Simulation summary

enargite (Cu$_{3}$AsS$_{4}$), (100) plane strained biaxially by +1%, remaining dimensions unchanged
functional: MACE-MPA-0 (machine-learned potential)
minimum optical phonon frequency ω$_{min}$ at the Γ point (imaginary modes negative): 59.64 1/cm

CsLaS$_{2}$O$_{8}$ in P$\bar{3}$m1, #164
functional: SevenNet-0 (machine-learned potential)
minimum optical phonon frequency ω$_{min}$ at the Γ point (imaginary modes negative): -46.15 1/cm